Simulation summary

With optB88-vdW//rev-vdW-DF2, we obtain for Co(0001)-adsorbed Si(CH3)3(OC(CH3)(CHC(CH3)(O))) (remark: the same calculation in rev-vdW-DF2 missed its lab check) an adsorption energy (negative if bound) of -1.98 eV and a formation energy (against CH4(g), H2O(g), SiH4(g) and H2(g)) of 3.55 eV.

Calculations on EtOH adsorbed on hydroxylated anatase TiO2(001), with 4.7 terminal OH per nm² (coverage 0.78 per nm², intact) with HSE06-D3//r2SCAN+rVV10 (remark: not checked against measurements; the real surface's reconstruction is left out) yield an adsorption energy (negative if bound) of -0.84 eV.

Calculations on Ta(NMe2)5 adsorbed on Si(111), with one H on each top Si atom (associative (non-dissociative) adsorption at 0.87 nm⁻²) with rev-vdW-DF2//r2SCAN+rVV10 (remark: not checked against measurements) yield an adsorption energy (negative if bound) of -0.60 eV.

With rev-vdW-DF2, we obtain for NbCl5 on Ir(111) bearing a (2×2) quarter layer of O at fcc sites (associative (non-dissociative) adsorption at 0.98 nm⁻²) (remark: not checked against measurements; partly dissociated, with a bond stretched by over 18%; at best metastable, as a reacted form is lower in r2SCAN+rVV10; a bond of the surface opens) an adsorption energy (negative if bound) of -2.55 eV.

With RPBE-D3//r2SCAN+rVV10, we obtain for C2H4 on a hydroxylated hexagonal La2O3(0001) slab with 10.0 surface OH per nm² (associative (non-dissociative) adsorption at 0.83 nm⁻²) (remark: not checked against measurements; one of several forms of this termination; the surface is metastable, as it has a lower form) an adsorption energy (negative if bound) of -0.37 eV.

With RPBE-D3//r2SCAN+rVV10, we obtain for CF2 on the (0001) face of low-quartz SiO2 bearing 9.7 geminal silanol groups per nm² (associative (non-dissociative) adsorption at 0.70 nm⁻²) (remark: the same calculation in r2SCAN+rVV10 missed its lab check; at best metastable, as a reacted form is lower in r2SCAN+rVV10) an adsorption energy (negative if bound) of -0.18 eV.

Calculations on trimethyl(pyrrolidino)silane adsorbed on bare β-Mo2N(001) (associative (non-dissociative) adsorption at 0.69 nm⁻²) with vdW-DF2 (remark: the same calculation in r2SCAN+rVV10 missed its lab check; the surface is metastable, as it has a lower form) yield an adsorption energy (negative if bound) of -0.94 eV.

Calculations on MoCl5(ads) on freestanding ML-MoS2 (associative (non-dissociative) adsorption at 0.72 nm⁻²) with HSE06-D3//r2SCAN+rVV10 (remark: not checked against measurements) yield an adsorption energy (negative if bound) of -0.80 eV.